Q: What does r2SCAN give for O-site F neighboring Si-site P (F_O–P_Si) in α-quartz SiO2 (charge 0) (remark: such values missed their lab check)?
A: The initial-state ΔEB(O 1s), defective minus perfect crystal, for a single atom 4.0 Å from the defect centre (lower signed value of 2 site types there) is -0.06 eV, the initial-state ΔEB(O 1s) w.r.t. perfect crystal (one atom at r = 4.0 Å from defect center, higher-valued of 2 site types at this r) is 0.06 eV, the initial-state O 1s core-level shift ΔEB with respect to the perfect crystal for the atom at 4.4 Å from the defect centre is -0.03 eV, the initial-state O 1s core-level shift ΔEB with respect to the perfect crystal for the atom at 4.5 Å from the defect centre is -0.01 eV, the initial-state Si 2p core-level shift ΔEB with respect to the perfect crystal for the atom at 4.9 Å from the defect centre is -0.10 eV and the initial-state O 1s core-level shift ΔEB with respect to the perfect crystal for the atom at 6.6 Å from the defect centre is -0.09 eV.